{"formula": "Pd6PH2", "sg": "P222_1, No. 17", "xc": "DFT-r2SCAN", "shear modulus G [GPa]": 44, "elastic modulus (E) [GPa]": 121}
{"formula": "ZnIn2SnAs4(121) slab", "sg": "I-4, No. 82", "xc": "r2SCAN+rVV10", "surface energy σ [J/m²]": 0.79}
{"formula": "IrPt3Cu4As", "sg": "Amm2", "xc": "DFT-r2SCAN", "atomic volume [Å3/atom]": 14.2}
{"formula": "Tl2Hg4AlBr3Cl6", "sg": "P1, No. 1", "xc": "HSEsol, of the electrons alone, at long wavelengths", "n_max − n_min": 0.299, "refraction index": 1.927}
{"formula": "Ag2CuAsS4", "sg": "Pc, No. 7", "xc": "DFT-HSE06", "net magnetization [Bohr magnetons per atom]": 0.00}
{"formula": "LiSi5C5", "sg": "P3m1", "xc": "DFT-r2SCAN", "net magnetization [Bohr magnetons per atom]": 0.00}
{"formula": "Sc2Hf5O13", "sg": "R3, No. 146", "xc": "DFT-HSE06", "calculated lowest direct bandgap [eV]": 5.95}
{"formula": "CdZnTeS", "sg": "Pmm2, No. 25", "xc": "DFT-HSE06", "net magnetization [Bohr magnetons per atom]": 0.00}